With PBEsol+DMFT, we obtain for Ge_{C} in chromium gallium carbide MAX phase (on 1 of 8 sublattice sites) a maximum long-time d-shell magnetic moment in the paramagnetic phase of 1.043 μB and a maximum short-time (τ = 0) d-shell moment of 2.253 μB.
With PBEsol+DMFT, we obtain for Sb_{S} (next to 3 Sn) in vanadium tin sulfide (VSn3S8) (R-3m, No. 166) (on 1 of 16 sublattice sites) a maximum long-time d-shell magnetic moment in the paramagnetic phase of 0.607 μB and a maximum short-time (τ = 0) d-shell moment of 1.897 μB.
With PBEsol+DMFT, we obtain for vanadium oxide (V5O12) (P1, No. 1) a maximum long-time d-shell magnetic moment in the paramagnetic phase of 0.855 μB and a maximum short-time (τ = 0) d-shell moment of 1.609 μB.
With PBEsol+DMFT, we obtain for FeSO4F (C2/c, No. 15) (remark: not the ground state) a maximum long-time d-shell magnetic moment in the paramagnetic phase of 4.749 μB and a maximum short-time (τ = 0) d-shell moment of 4.772 μB.
With PBEsol+DMFT, we obtain for intermetallic CoNi4 (I4/m, No. 87) a maximum long-time d-shell magnetic moment in the paramagnetic phase of 1.308 μB, a maximum short-time (τ = 0) d-shell moment of 1.761 μB and a quasiparticle mass renormalisation of 2.711.
Calculations on the (010) surface of TaMn2B4 (Immm) (6.2 Å film) with PBEsol+DMFT yield a maximum long-time d-shell magnetic moment in the paramagnetic phase of 2.869 μB and a maximum short-time (τ = 0) d-shell moment of 3.189 μB.
With PBEsol+DMFT, we obtain for a neutral Pb-on-Pd antisite in TiPdPb (F-43m) (24-atom cell) a maximum long-time d-shell magnetic moment in the paramagnetic phase of 0.412 μB and a maximum short-time (τ = 0) d-shell moment of 1.684 μB.
With PBEsol+DMFT, we obtain for a (110)-cut slab of iron germanide (Fe4Ge) (ca. 9 Å thick, outermost iron exchanged for osmium) a maximum long-time d-shell magnetic moment in the paramagnetic phase of 1.519 μB and a maximum short-time (τ = 0) d-shell moment of 2.207 μB.
Calculations on the (0001) surface plane of intermetallic Nb2Co3Zn2 (R-3m, No. 166) (12.6 Å slab) with PBEsol+DMFT yield a maximum long-time d-shell magnetic moment in the paramagnetic phase of 0.479 μB, a maximum short-time (τ = 0) d-shell moment of 1.754 μB and a quasiparticle mass renormalisation of 1.541.
Calculations on niobium telluride (Nb3Te4) (P63/m, No. 176) with PBEsol+DMFT yield a maximum long-time d-shell magnetic moment in the paramagnetic phase of 0.136 μB, a maximum short-time (τ = 0) d-shell moment of 1.727 μB and a quasiparticle mass renormalisation of 1.117.
Calculations on Va_{Tl}[0] in thallium copper fluoride (TlCuF3) (I4/mcm, No. 140) (30-atom simulation cell) with PBEsol+DMFT yield a maximum long-time d-shell magnetic moment in the paramagnetic phase of 0.954 μB and a maximum short-time (τ = 0) d-shell moment of 0.980 μB.
Calculations on intermetallic V4W3 (C2/m, No. 12) with PBEsol+DMFT yield a maximum long-time d-shell magnetic moment in the paramagnetic phase of 0.220 μB, a maximum short-time (τ = 0) d-shell moment of 1.842 μB and a quasiparticle mass renormalisation of 1.175.